Simulation summary

Task: estimate the r²SCAN+U result for Ba4Y2Cu5FeO14 in Cmmm, No. 65.
Answer: d ln μ/d ln V of the magnetic moment μ 0.22 and bulk modulus of elasticity 117 GPa